DFT results

* Al2SbAs (P-4m2), substitutional Rh on the Al site, ordered compound, μ_i set to the pure elements: rev-vdW-DF2 with HSE06 band edges (remark: not checked against measurements) defect formation energy E^f for a mid-gap Fermi level 1.60 eV, equilibrium charge state for a mid-gap Fermi level 0.00 e
* Zn4SeS3 (P-43m), O interstitial, ordered compound, μ_i set to the pure elements: HSE06 (remark: a lower state may be missing; not checked against measurements) defect formation energy E^f for a mid-gap Fermi level 0.29 eV, equilibrium charge state for a mid-gap Fermi level 0.00 e, defect formation energy at the valence band maximum (q = +2) -0.13 eV, defect formation energy at the valence band maximum (q = +1) -0.03 eV, defect formation energy at the valence band maximum (q = 0) 0.29 eV, defect formation energy at the valence band maximum (q = -2) 4.08 eV
* tetragonal perovskite barium titanate, substitutional Au on the Ti site, Δμ_i = 0 for all elements, relative to the elemental phases: HSE06 (remark: the perfect host is probably unstable at 0 K; a hybrid suits this metal reservoir poorly; not checked against measurements) defect formation energy E^f for a mid-gap Fermi level 10.80 eV, equilibrium charge state for a mid-gap Fermi level -1 e, defect formation energy at the valence band maximum (q = +1) 10.16 eV, defect formation energy at the valence band maximum (q = -1) 12.47 eV, defect formation energy at the valence band maximum (q = -2) 14.53 eV, defect formation energy at the valence band maximum (q = -3) 17.02 eV
* Ge4Se3S (P-1), Sn on Ge's site, an ordered alloy, on the 2i site with 1 S + 2 Se neighbours at a mean 2.53 Å, with the pure elements as reservoirs: rev-vdW-DF2 with HSE06 band edges (remark: not checked against measurements) defect formation energy E^f for a mid-gap Fermi level -0.34 eV, equilibrium charge state for a mid-gap Fermi level 0.00 e
* MgZnSe2 (P-4m2), Sb on Se's site, an ordered alloy, with the pure elements as reservoirs: r2SCAN+rVV10 with HSE06 band edges (remark: not checked against measurements) defect formation energy E^f for a mid-gap Fermi level 3.14 eV, equilibrium charge state for a mid-gap Fermi level 0.00 e
* GaAlSb2 (P-4m2), substitutional Gd on the Al site, ordered compound, μ_i set to the pure elements: HSE06 (remark: the guest's 4f shell is frozen; not checked against measurements) defect formation energy E^f for a mid-gap Fermi level 0.30 eV, equilibrium charge state for a mid-gap Fermi level 0.00 e, defect formation energy at the valence band maximum (q = 0) 0.30 eV
* magnesium aluminate spinel, substitutional W on the Al site, Δμ_i = 0 for all elements, relative to the elemental phases: HSE06 (remark: a hybrid suits this metal reservoir poorly; not checked against measurements) defect formation energy E^f for a mid-gap Fermi level 5.41 eV, equilibrium charge state for a mid-gap Fermi level 1 e, defect formation energy at the valence band maximum (q = +3) -3.02 eV, defect formation energy at the valence band maximum (q = +2) -1.09 eV, defect formation energy at the valence band maximum (q = +1) 1.82 eV, defect formation energy at the valence band maximum (q = 0) 5.86 eV
* MgZnO2 (Pmc21), substitutional In on the Zn site, ordered compound, μ_i set to the pure elements: HSE06 (remark: a lower state may be missing; not checked against measurements) defect formation energy E^f for a mid-gap Fermi level -0.15 eV, equilibrium charge state for a mid-gap Fermi level 1 e, defect formation energy at the valence band maximum (q = +1) -2.09 eV
* Ge4SeS3 (P-1), Cu interstitial, ordered compound, μ_i set to the pure elements: HSE06 (remark: a lower state may be missing; not checked against measurements) defect formation energy E^f for a mid-gap Fermi level 0.62 eV, equilibrium charge state for a mid-gap Fermi level 1 e, defect formation energy at the valence band maximum (q = +1) -0.19 eV, defect formation energy at the valence band maximum (q = -1) 2.17 eV
* PZT 50/50 (R3m), substitutional P on the O site, Wyckoff site 9b, coordinated by 1 Zr, 1 Ti and 1 Pb at an average distance of 2.19 Å, chemical potentials set to those of the pure elements: HSE06 (remark: an unsure finite-size correction; not checked against measurements) defect formation energy E^f for a mid-gap Fermi level 3.03 eV, equilibrium charge state for a mid-gap Fermi level 7 e, defect formation energy at the valence band maximum (q = +7) -10.69 eV
* galena (lead sulfide) (Fm-3m), Al interstitial, Δμ_i = 0 for all elements, relative to the elemental phases: rev-vdW-DF2 with HSE06 band edges (remark: a lower state may be missing; not checked against measurements) defect formation energy E^f for a mid-gap Fermi level 0.16 eV, equilibrium charge state for a mid-gap Fermi level 3 e
* ferroelectric lithium niobate, substitutional Gd on the Nb site, Δμ_i = 0 for all elements, relative to the elemental phases: r2SCAN with HSE06 band edges (remark: the guest's 4f shell is frozen; not checked against measurements) defect formation energy E^f for a mid-gap Fermi level 1.61 eV, equilibrium charge state for a mid-gap Fermi level -2 e